* orthorhombic ordered Zr₀.₂₅Ti₀.₇₅O₂ (Cmmm), +3% [100]/[010] shear strain: GFN1-xTB (tight binding) (remark: doubtful) average electron effective mass 1.61 m₀
* tetragonal Ba₈Sb₄OH₂ (I4/mmm): DFT (PBEsol) average electron effective mass 0.16 m₀
* orthorhombic Y₃TaO₇ (Cmcm): optB88-vdW (remark: doubtful) average electron effective mass 0.97 m₀
* chalcopyrite magnesium silicon nitride, uniaxially strained by +0.5% along [001]: SCAN (remark: doubtful: the differences between the cells may be largely numerical noise or rounding) average electron effective mass 0.42 m₀